Calculated properties

According to HSE06 + Boltzmann transport with a constant relaxation time, TaNi2 in I4/mmm (structure optimized with r2SCAN) (remark: the same calculation in r2SCAN missed its lab check on Hall coefficients for a constant mean free path; the lattice has imaginary phonons at 295 K in one or more functionals) has an initial slope dρ_H/dB of the ordinary Hall resistivity for B ∥ a at 295 K (negative if electron-like) of 2.19 ×10⁻¹⁰ m³/C, a R_H (ordinary, B → 0, B ∥ c, T = 295 K, negative if electron-like) of 1.75 ×10⁻¹⁰ m³/C and an orientation-averaged normal Hall coefficient at 295 K (low field, negative for n-type conduction) of 2.05 ×10⁻¹⁰ m³/C. At the r2SCAN on r2SCAN+rVV10 geometries level, a C atom (bonded to 3 H and N; one of 6 alike) of intact adsorbed SiH(NMe2)3 on adsorbate-free (111) surface of CoSi2 with Si/Co/Si as its top three atomic layers (adsorbed at a surface density of 0.91 × 10¹⁴ per cm²) (remark: at best metastable, as a reacted form is lower) shows a ground-state Bader charge of C of 0.24 e and a peak-to-peak variation of the initial-state carbon 1s shift among like atoms of 0.45 eV. According to HSE06-D3(BJ)//r2SCAN+rVV10, the reaction N-H* + Ru(C6H6)(chd) → N-Ru(chd)(C6H6·H)* (Ru(C6H6)(chd) = (benzene)(1,3-cyclohexadiene)ruthenium) on a-Si3N4 surface bearing 4.3 NH2 groups and 4.3 NH groups per nm² (1.16 nm² surface unit cell) (remark: r2SCAN+rVV10 missed its lab check on barriers; a lower path may exist; its edge-sharing tetrahedra may be unusually reactive; one patch of a glass that a learned potential made; the slab has a lower form) has an E_a from the adsorbed state of 2.00 eV and a transition-state energy referenced to the reactants at infinite separation of 0.97 eV. At the RPBE on rescaled r2SCAN geometries level, a free-standing 1.9 nm thick (110) film of RuAl in Pm-3m (9 atomic layers, with 7.9 N atoms/nm² adsorbed in an ordered layer on the top face, 300 K, current along [001]) (remark: not checked against measurements) shows a ballistic conductance per unit width at E − E_F = -0.2 eV of 26.0 G₀/nm, a ballistic conductance per unit width at E − E_F = -0.1 eV of 26.9 G₀/nm, a ballistic conductance per unit width at E − E_F = +0.1 eV of 21.9 G₀/nm and a ballistic conductance per unit width at E − E_F = +0.2 eV of 19.0 G₀/nm. At the B3LYP-D4/C-PCM level, the second transition state in the aqueous cleavage of the Si-N bond of SiF3-NHSiH3 (a cluster model of silicon nitride) by HF with H3PO4 (3 further explicit waters, etchant at 1 mol/L, its parts already together, associative path; at this point: H transfer) shows an interatomic distance r(Si-N) for the bond to the departing group of 1.781 Å and a magnitude of the unstable-mode frequency of 916 cm-1. According to optB88-vdW//rev-vdW-DF2, cyclo[CCH2CH2CHCHCH2CH2CH]* → cyclo[CCH2CH2CHCHCHCH2CH]* + H* on Al-terminated θ-CuAl2(001) (remark: the same calculation in rev-vdW-DF2 missed its lab check) has a barrier height from the adsorbed reactant to the transition state of 1.18 eV. According to r2SCAN-D4//PBE0-D3(BJ), the gas-phase reaction TiCl(OMe)3 → TiCl(OMe)2 + OMe (remark: not checked against measurements) has an enthalpy of bond dissociation at 298 K of 395.9 kJ/mol. At the r²SCAN level, Y-doped wurtzite Zn0.67Mg0.33O with Y on 4.17% of cation sites and charge-compensating vacancies on 2.08% of cation sites (stress-free, Zn29Mg16Y2O48 SQS supercell, one configuration) (remark: the same calculation in HSE06 missed its lab check) shows a theoretical E_g (counting any defect levels) of 1.96 eV. According to ωB97X-D3(BJ), gaseous NbO2F⁻ (doublet, anion of: fluorodioxoniobium) has a Hirshfeld charge on Nb of 0.51 e, a Hirshfeld charge per O atom of -0.57 e, a Hirshfeld charge on F of -0.38 e, a Hirshfeld spin population ρ_spin(Nb) of 0.98, a Hirshfeld spin density on each oxygen atom of 0.01 and a Hirshfeld spin population ρ_spin(F) of 0.01. At the LC-ωPBE-D3(BJ)/SMD//B3LYP-D4 level, the rupture of the Si–N linkage of Si(NHSiH3)2(OH)–NHSiH3 (a molecular model of silicon nitride) by HF and H3O⁺ acting together in water (with 3 extra water molecules treated explicitly, 1 mol L⁻¹ preassembled etchant, via an associative pathway) (remark: this method missed its lab check; the change with temperature is unreliable; ωB97M-V's Si-N barriers are far below those from measured etch rates) shows a log10 of the reaction rate per bond in 1/s from the Eyring equation at 80 °C with the preassociated etchant complex at 1 M of 6.4. According to r2SCAN on r2SCAN+rVV10 geometries, an N atom (in C16H41HfN4; bonded to 2 C and Hf; N-C 1.46 Å, N-Hf 2.11 Å) of reacted Hf(NEt2)4 (turned into C16H41HfN4 (with H from the slab, on O)) on α-cristobalite SiO2(101) with 4.9 Q³ silanols/nm² (adsorbed at a surface density of 0.61 × 10¹⁴ per cm²) (remark: other products may be lower) has a ground-state Bader charge of N of -1.27 e, a q_Bader(N) with the core hole (hole charge included) of -1.20 e and a change in adsorbate Bader electron population from the ground state to the core-hole state (overestimates electron transfer) of 0.09. At the HSE06 (partly with r2SCAN force constants) + T-matrix and Boltzmann transport level, Se_{N} in AlN (defect charge +1, concentration 1e20 cm⁻³, carrier-phonon scattering not included) (remark: the same calculation in r2SCAN missed its lab check on dopants that give free carriers) shows an average defect scattering rate of 2 THz phonons from mass contrast alone of 0.82 ns⁻¹, an average defect scattering rate of 3 THz phonons from mass contrast alone of 5.6 ns⁻¹, an average defect scattering rate of 4 THz phonons from mass contrast alone of 30 ns⁻¹, an average defect scattering rate of 6 THz phonons from mass contrast alone of 200 ns⁻¹, an average defect scattering rate of 8 THz phonons from mass contrast alone of 60 ns⁻¹ and an average defect scattering rate of 12 THz phonons from mass contrast alone of 89 ns⁻¹. At the transition-state theory with Eckart tunneling on CCSD(T)//ωB97X-D3(BJ) level, the exchange reaction GeCl4(g) + Si2H6(g) → GeHCl3(g) + SiH3SiH2Cl(g) (remark: not checked against measurements; its basis overbinds saddles with such heavy atoms, so the barrier is probably too low) shows a log10 of the bimolecular rate constant in cm³/(molecule·s) at 100 °C (high-pressure limit) of -39.0, a log10 of the bimolecular rate constant in cm³/(molecule·s) at 200 °C (high-pressure limit) of -33.6, a log10 of the bimolecular rate constant in cm³/(molecule·s) at 300 °C (high-pressure limit) of -30.1 and a log10 of the bimolecular rate constant in cm³/(molecule·s) at 400 °C (high-pressure limit) of -27.6. According to HSE06, a-In-Ga-Zn-O (In:Ga:Zn = 2:1:1) containing an O_i defect (at a site where it rests at charge 0 as a peroxide ion, with O bonded to In at 2.25 Å, In at 2.30 Å, In at 2.63 Å, and O bonded to In at 2.18 Å, In at 2.29 Å, In at 2.30 Å, Fermi level at the conduction band minimum, against ½O2) (remark: a learned potential made the glass; not checked against measurements, and a related check on crystals missed; one site in one model; includes a lasting rearrangement of the glass) has an E_form, charge state 0 of 1.06 eV and an E_form, charge state -2 of -0.99 eV. At the ωB97M-V/SMD//B3LYP-D4 level, the aqueous cleavage of the Si-O bond of Si(CH3)-O at a corner of the cage Si4O6, whose other corners bear H (a cluster model of a low-k organosilicate) by OH⁻ (3 added explicit waters, c(etchant) = 1 mol/L, along the associative path) (remark: this method missed its lab check) shows an in vacuo electronic energy contribution to the free energy of activation at 25 °C of -54.9 kJ/mol, an implicit-solvent correction to the activation free energy at 25 °C of 40.8 kJ/mol, a vibrational zero-point term in the activation Gibbs energy at T = 25 °C of 8.2 kJ/mol, a finite-temperature enthalpy correction to the Gibbs free energy barrier (without ZPVE) at 25 °C of -1.9 kJ/mol and an activation entropy term −TΔS‡ at 25 °C of 59.3 kJ/mol. According to transition-state theory on optB88-vdW//r2SCAN+rVV10, the reaction Mo(MeCp)(CO)2(NO) → O* + C8H7MoNO2* (Mo(MeCp)(CO)2(NO) = dicarbonyl(methylcyclopentadienyl)(nitrosyl)molybdenum) on clean (100) surface of TiN (lateral cell area 1.16 nm², under 10 Pa of gas) (remark: r2SCAN+rVV10 missed its lab check on sticking probabilities) has a log10(net TOF / s⁻¹) at 150 °C, without competing reactions of 4.2, a log10(net TOF / s⁻¹) at 250 °C, without competing reactions of 4.2, a log10(net TOF / s⁻¹) at 350 °C, without competing reactions of 4.1 and a log10(net TOF / s⁻¹) at 450 °C, without competing reactions of 4.1.